At the r2SCAN meta-GGA level, PuMn2Si2 (space group I4/mmm, tetragonal) shows a states at the Fermi level per eV per atom of its element (Pu 6d) of 0.26, a states at the Fermi level per eV per atom of its element (Pu 5f) of 0.77, a states at the Fermi level per eV per atom of its element (Mn 3d) of 0.32 and a states at the Fermi level per eV per atom of its element (Si 3p) of 0.087.
At the r2SCAN shifted to the HSE06 gap + SOC level, HfH2Po (space group R3m, rhombohedral) shows a calculated onset above band gap of 0.39 eV, an onset of direct absorption at 10 per μm of 1.03 eV, a direct absorption at 589 nm of 38 per μm and an efficiency of an ideal solar cell 0.5 μm thick by direct absorption of 4.1 %.